Calculated properties

| compound | space group | case | theory | remark | result |
|---|---|---|---|---|---|
| surface-bound Al(N(CH3)2)Cl2 on RuAl (110), Al/Ru-terminated | - | - | detailed balance with unit sticking on optB88-vdW//rev-vdW-DF2 | the same calculation in rev-vdW-DF2 missed its lab check on binding energies | log10 of the desorption rate constant in s⁻¹ at 200 °C -9.5; log10 of the desorption rate constant in s⁻¹ at 300 °C -4.7; log10 of the desorption rate constant in s⁻¹ at 400 °C -1.3 |
| Na at an Hf site in a-Hf41Si11N48 | - | averaged over sites | r²SCAN | not checked against measurements; a learned potential made the glass; sites were chosen for an easy hop of the host's atom | vacancy binding energy, Eb, with a neighbouring Hf vacancy (positive if attractive) -0.31 eV |
| amorphous In-Ga oxide (In:Ga = 1:2) | - | O atom (bonded to 3 Ga; 3.93 Å from the defect) at an O vacancy (charge 0; the missing O was bonded to 1 In and 2 Ga; nearest metals Ga at 1.5 Å, In at 1.9 Å, Ga at 2.4 Å, In at 3.2 Å and Ga at 3.6 Å) | LAK on r2SCAN geometries | such values missed their lab check; a learned potential made the glass | ¹⁷O quadrupole coupling C_Q (eQV_zz/h) 5.31 MHz |
| initially bare NbN(100), after replacing 2.6 N per nm² by O | - | 0.78 nm² cell | r2SCAN+rVV10 | a rebuilt layer, which a real surface needn't reach | pre-modification mean Bader charge of surface Nb that becomes bonded to 1 added O 1.76 e; mean net atomic charge (Bader) after modification, surface Nb with 1 added O neighbors 1.59 e; mean Nb–N back-bond length before modification, for back bonds that stay intact, surface Nb bonded to 1 of the added O 2.202 Å; final mean length of surviving Nb–N back bonds at surface Nb coordinated by 1 added O 2.170 Å |
| the reaction Rh(acac)(cod)* → Rh(acac)* + cod* on Rh(211) precovered with 7.9 O per nm² | - | 1.78 nm² cell, acac: acetylacetonate, cod: 1,5-cyclooctadiene | r2SCAN+rVV10//rev-vdW-DF2 | the same calculation in rev-vdW-DF2 missed its lab check on clean surfaces' barriers; the surface itself rearranges; the clean surface was searched harder than the layer; DFT didn't follow the whole path; the slab's lower magnetic state isn't used; it binds differently on the clean surface | coverage-induced shift of the transition-state energy from its clean-surface value, both relative to the gas phase 2.97 eV |
| ordered Ga0.875Al0.125As | F-43m, cubic | substitutional Fe impurity at the Al site, chemically ordered alloy, elemental reservoirs (Δμi = 0 for all species) | HSE06 | a hybrid suits this metal reservoir poorly; not checked against measurements | formation energy ΔEf with the Fermi level at the center of the bandgap 1.32 eV; q minimizing the formation energy E_f(q) at EF = Eg/2 above the VBM -1 e; formation energy E_f of the defect with charge 0 for a Fermi level at the top of the valence band 1.66 eV; formation energy E_f of the defect with charge -1 for a Fermi level at the top of the valence band 2.06 eV |
| addition channel of the gas-phase WOCl4 + HCOOH reaction leading to W(HCOO)(OH)Cl4 | - | - | CCSD(T)//ωB97X-D3(BJ) | not checked against measurements; its basis overbinds saddles with such heavy atoms, so the barrier is probably too low | enthalpy of activation at 298 K (singlet pathway, from separated reactants) 61.2 kJ/mol |
| MgO | - | Na-Ga pair (Na_Mg–Ga_Mg), charge -1, spin 1/2, about C2v symmetry, nucleus: O with 4 Mg at 2.02 to 2.12 Å, 1 Ga at 2.09 Å and 1 Na at 2.23 Å, 2.09 Å from the atom with the most spin, mean of 2 alike | PBEsol on HSE06 geometries | this charge is never the stable one | isotropic hyperfine interaction with the oxygen-17 nucleus -103 MHz; ¹⁷O anisotropic HFCC A_aniso (A∥ = A_iso + 2A_aniso) -9.41 MHz; ¹⁷O CQ -2.57 MHz; Voronoi spin population of the atom 0.068 electrons |